## intermetallic Sc<sub>2</sub>MnNi<sub>2</sub>Sn [No. 164], in the unit cell of Sc<sub>2</sub>MnRu<sub>2</sub>Sn
r2SCAN meta-GGA results
remark: without LO-TO splitting
top optical phonon: 259 cm⁻¹

## ordered GaTe<sub>0.5</sub>Se<sub>0.5</sub> [No. 187], -2.4% uniaxial strain parallel to [11-20]
PET-OMAD-S+D3(BJ) (machine-learned potential) results
remark: without LO-TO splitting
top optical phonon: 299 cm⁻¹